We ran r2SCAN meta-GGA on hexagonal Mg5Zn4 [P63/mcm] and found that its interband contribution to ε_2 at 0.5 eV is 195, its interband contribution to ε_2 at 0.75 eV is 122, its interband contribution to ε_2 at 1 eV is 57, its interband contribution to ε_2 at 1.25 eV is 36, its interband contribution to ε_2 at 1.5 eV is 25 and its interband contribution to ε_2 at 2 eV is 14.
We ran r2SCAN meta-GGA on Pt2InSn [P-6m2] (remark: metallic, and in good metals electrons carry most of the heat) and found that its bulk-to-shear modulus ratio is 3.37, its longitudinal elastic wave velocity (v_l) is 3.90 km s⁻¹, its shear sound velocity is 1.80 km s⁻¹, its Debye sound velocity v_D is 2.02 km s⁻¹, its Debye temperature is 221 K and its minimum lattice thermal conductivity κ_min is 0.56 W/(m K).
When hexagonal CaPt2Zn3 [P6/mmm] is calculated with r2SCAN meta-GGA, the small-sphere absorption in water over the 400–700 nm range is 32 μm²/μm³ and the small-sphere absorption in water over the 700–1350 nm range is 4.1 μm²/μm³.
When rhombohedral DyMo6Se8 [R-3] is calculated with r2SCAN meta-GGA, the Fermi-level DOS projected onto Dy 5d orbitals (per eV per Dy atom) is 0.21, the Fermi-level DOS projected onto Mo 4d orbitals (per eV per Mo atom) is 0.83 and the Fermi-level DOS projected onto Se 4p orbitals (per eV per Se atom) is 0.27.
When tetragonal La5RhS4 [I4/mmm] is calculated with r2SCAN+rVV10, the unscreened plasma energy of the conduction electrons is 3.41 eV, the minimum unscreened plasma energy over polarizations is 2.48 eV, the lowest plasmon energy is 11.62 eV, the −Re(ε)/Im(ε) at a wavelength of 633 nm is 0.35, the total solar absorptance of an opaque surface is 49 % and the visible transmittance T_vis at a film thickness of 10 nm is 67 %.
When tetragonal CaMgMo2O8 [I-4m2] is calculated with r2SCAN meta-GGA, the effective mass of electrons is 1.50 mₑ.
When orthorhombic AgTeO2(NO3) [Pbcn] is calculated with r2SCAN meta-GGA, the second-order elastic constant C44 is 19.3 GPa, the second-order elastic constant C55 is 24.1 GPa and the second-order elastic constant C66 is 4.1 GPa.
When Mn2O3F [Cmcm] is calculated with r2SCAN+U, the ΔH_f is -2.07 eV/atom.